r2SCAN gives one Si atom replacing C in the vicinity of the SiO2/4H-SiC(11-20) interface (3.7 Å past interface 2 into 4H-SiC, position bonded to 4 silicon atoms) (remark: one site in one model; shallow levels aren't counted; includes a wider rearrangement of the stack; its depth differs with its charge) a stable charge with the Fermi level at the VBM of 4H-SiC of 4 e and a stable charge with the Fermi level at the CBM of 4H-SiC of 0.00 e.